With r2SCAN meta-GGA, we obtain for Os$_{2}$BaO$_{6}$ [P-31m, no. 162] a calculated VBM–CBM gap of 0.9 eV.

Calculations on Ru$_{4}$GdSi$_{3}$B [P4/nmm, no. 129] with DFT (PBE) yield a V/N of 14 A^3/atom.

With DFT (PBE), we obtain for Pb$_{2}$Rb$_{2}$S$_{3}$ [I2$_{1}$3, no. 199] a formation energy from the elements of -0.8 eV/atom.

Calculations on CuNi$_{7}$As [P4$_{2}$/mnm, no. 136] with DFT (PBEsol) yield a formation energy from the elements of -0.1 eV/atom.

Calculations on Mn$_{2}$CaNaO$_{4}$ [C2/m, no. 12] with r2SCAN meta-GGA yield a formation energy from the elements of -2.2 eV/atom.

Calculations on NaB2F7 [P21] with HSE06 hybrid DFT yield a calculated VBM–CBM gap of 10.5 eV.

With r2SCAN meta-GGA, we obtain for Rb$_{2}$CsP [Fm-3m, no. 225] a V/N of 37 A^3/atom.

Calculations on Na$_{2}$Mg(SeO$_{4}$)$_{2}$·2H$_{2}$O [P-1, no. 2] with r2SCAN+rVV10 yield a magnetic moment of 0.0 Bohr magnetons per atom.